Computed values

According to DFT-PBEsol, chlorine incorporated on the nitrogen sublattice (Cl_N) in Mn6CN2 (space group P-31m, #162) (1/6 substitution) has a density of states N(E) averaged over approximately EF ± 0.4 eV of 0.912 states/eV per atom, a spin polarisation of the electronic states near the Fermi level of 12.16 %, a net spin magnetic moment per cell of 32.41 μ_B and a largest local magnetic moment (spin contribution) of 1.837 μ_B.

According to DFT-r2SCAN, Mg substituting for Zn in CaPtZnAl2 (space group I4mm) (1 in 9) has a density of states N(E) averaged over approximately EF ± 0.4 eV of 0.462 states/eV per atom.

According to DFT-HSE06, lithium incorporated on the copper sublattice (Li_Cu) in Ti5Cu (space group Cmmm, #65) (1/6 substitution) has a density of states N(E) averaged over approximately EF ± 0.4 eV of 0.951 states/eV per atom.

According to WC, S substituting for O in La5Si3O (space group Fmmm) (1 in 4) (remark: doubtful: the cells may differ in a second way, such as a distortion that only some of them made, so their differences needn't come from the stated change) has a density of states N(E) averaged over approximately EF ± 0.4 eV of 0.821 states/eV per atom.

According to DFT-HSE06, a neutral Mn-on-Cr antisite (next to 4 Cr and 4 Mn) in TiCr2Mn (space group F-43m) (32-atom cell) has a density of states N(E) averaged over approximately EF ± 0.4 eV of 0.589 states/eV per atom.

According to r2SCAN+SOC, lithium at a substitutional site (Li_Ag) in hcp Ag (2.78% Li doping) has a density of states N(E) averaged over approximately EF ± 0.4 eV of 0.267 states/eV per atom.

At the DFT-HSE06 level, a neutral neptunium vacancy (V_Np) in NpGe3 (space group P4/mmm, #123) (32-atom simulation cell) shows a density of states N(E) averaged over approximately EF ± 0.4 eV of 0.402 states/eV per atom, a spin polarisation of the electronic states near the Fermi level of 2.62 %, a net spin magnetic moment per cell of 3.977 μ_B and a largest local magnetic moment (spin contribution) of 3.460 μ_B.

At the DFT-r2SCAN level, a neutral silicon vacancy (V_Si) (site 2 of 5) in Si5C7 (space group Pmm2, #25) (48-atom simulation cell) shows a density of states N(E) averaged over approximately EF ± 0.4 eV of 0.013 states/eV per atom.

According to DFT-PBEsol, platinum incorporated on the tin sublattice (Pt_Sn) in Cu2SnTe3 (space group Cm, #8) (1/5 substitution) has a density of states N(E) averaged over approximately EF ± 0.4 eV of 0.328 states/eV per atom.

At the HSEsol level, Sc8C2O (space group C2/m, #12) shows a density of states N(E) averaged over approximately EF ± 0.4 eV of 0.774 states/eV per atom.

At the rev-vdW-DF2 level, a neutral barium vacancy (V_Ba) in Ba2SnBi2 (space group P4/mbm, #127) (30-atom simulation cell) shows a density of states N(E) averaged over approximately EF ± 0.4 eV of 0.475 states/eV per atom.

At the DFT (LDA) level, YSc2O4 (space group Cmcm, #63) shows a density of states N(E) averaged over approximately EF ± 0.4 eV of 0.258 states/eV per atom.

At the optB86b-vdW level, CrZn4Ir4 (space group Cm) shows a density of states N(E) averaged over approximately EF ± 0.4 eV of 0.745 states/eV per atom, a spin polarisation of the electronic states near the Fermi level of 36.46 % and a largest local magnetic moment (spin contribution) of 1.828 μ_B.

According to SOGGA11, a neutral Cr vacancy in Cr3Co (space group Pm-3n) (32-atom cell) has a density of states N(E) averaged over approximately EF ± 0.4 eV of 1.498 states/eV per atom, a spin polarisation of the electronic states near the Fermi level of 0.82 %, a net spin magnetic moment per cell of 6.367 μ_B and a largest local magnetic moment (spin contribution) of 0.472 μ_B.

At the DFT-PBEsol level, a neutral N interstitial in NbRu5NiAl5 (space group I-4m2) (24-atom cell) shows a density of states N(E) averaged over approximately EF ± 0.4 eV of 0.274 states/eV per atom.

According to r2SCAN+SOC, a neutral zinc-on-rhodium antisite (Zn_Rh) in MgY3Ir2RhZn2 (space group Amm2, #38) (36-atom simulation cell) has a density of states N(E) averaged over approximately EF ± 0.4 eV of 0.519 states/eV per atom.

According to DFT-r2SCAN, Sr3CaAg4 (space group P4/mmm) has a density of states N(E) averaged over approximately EF ± 0.4 eV of 0.680 states/eV per atom.

At the DFT-PBEsol level, a neutral C vacancy (site 5 of 6) in Nb3WSi2C6 (space group P3m1) (36-atom cell) shows a density of states N(E) averaged over approximately EF ± 0.4 eV of 0.476 states/eV per atom.

According to vdW-DF2, MgTiZn6 (space group P4/mmm, #123) has a density of states N(E) averaged over approximately EF ± 0.4 eV of 0.536 states/eV per atom.

According to DFT-HSE06, SrCoSi (space group P4/nmm, #129) has a density of states N(E) averaged over approximately EF ± 0.4 eV of 0.401 states/eV per atom.

At the N12 level, bismuth incorporated on the tungsten sublattice (Bi_W) in WPt2 (space group Immm, #71) (1/9 substitution) shows a density of states N(E) averaged over approximately EF ± 0.4 eV of 0.546 states/eV per atom.

According to GAM, selenium incorporated on the sulfur sublattice (Se_S) (4-fold site) in Pd3S8 (space group R-3, #148) (1/24 substitution) has a density of states N(E) averaged over approximately EF ± 0.4 eV of 0.495 states/eV per atom.

At the SOGGA11 level, titanium incorporated on the vanadium sublattice (Ti_V) in VW2B2 (space group P4/mbm, #127) (1/6 substitution) shows a density of states N(E) averaged over approximately EF ± 0.4 eV of 0.446 states/eV per atom.

At the DFT-PBEsol level, a neutral cobalt-on-iron antisite (Co_Fe) (next to 6 Co, 1 Fe and 7 Ga) in Fe3Co2Ga3 (space group R3m, #160) (48-atom simulation cell) shows a density of states N(E) averaged over approximately EF ± 0.4 eV of 0.818 states/eV per atom, a net spin magnetic moment per cell of 0.082 μ_B and a largest local magnetic moment (spin contribution) of 2.658 μ_B.

At the HSE12 level, a neutral niobium vacancy (V_Nb) in NbSi (space group P2_13, #198) (32-atom simulation cell) shows a density of states N(E) averaged over approximately EF ± 0.4 eV of 0.373 states/eV per atom.

At the r2SCAN+SOC level, calcium incorporated on the magnesium sublattice (Ca_Mg) in MgLaY (space group I4mm, #107) (1/9 substitution) shows a density of states N(E) averaged over approximately EF ± 0.4 eV of 1.145 states/eV per atom.

According to DFT-PBEsol, Ta3W4N7 (space group P-6m2, #187) has a density of states N(E) averaged over approximately EF ± 0.4 eV of 0.407 states/eV per atom.

According to OFR2, ZrTa4Nb3N8 (space group P3m1, #156) (remark: doubtful) has a density of states N(E) averaged over approximately EF ± 0.4 eV of 0.244 states/eV per atom.

At the r2SCAN+SOC level, a neutral Rh vacancy (site 1 of 3) in Sr2Rh4GeSb3 (space group P-4m2) (30-atom cell) shows a density of states N(E) averaged over approximately EF ± 0.4 eV of 0.576 states/eV per atom.

According to r2SCAN+SOC, Rb substituting for Sr in Sr2TiTaO6 (space group Fm-3m) (1 in 8) has a density of states N(E) averaged over approximately EF ± 0.4 eV of 0.190 states/eV per atom.

According to BEEF-vdW, antimony incorporated on the arsenic sublattice (Sb_As) in Ca2ZnNAs (space group P4/mmm, #123) (1/6 substitution) has a density of states N(E) averaged over approximately EF ± 0.4 eV of 0.116 states/eV per atom.

According to DFT-HSE06, a neutral calcium vacancy (V_Ca) in CaLaAl2Si2 (space group P-3m1, #164) (24-atom simulation cell) has a density of states N(E) averaged over approximately EF ± 0.4 eV of 0.366 states/eV per atom.